Calculated properties

- tetragonal Sc$_{3}$Ge$_{2}$N$_{3}$O$_{4}$ (I$\bar{4}$m2): DFT (r2SCAN) enthalpy of formation -1.8 eV per atom
- monoclinic LaTaO$_{4}$ (P2/c), ε_[001] = +1%, uniaxial: PET-OMat-S (machine-learned potential) lowest zone-center optical phonon frequency (negative if imaginary) 97.36 1/cm
- stannite Cu$_{2}$HgSiTe$_{4}$ (I$\bar{4}$2m): revPBE+D3(BJ) (remark: doubtful: the gap is so narrow that the bands may be crossed or inverted) calculated lowest direct bandgap 0.134 eV
- hexagonal diamond Sn: rSCAN DOS within ~0.2 eV of E$_{F}$ 0.024 states/eV per atom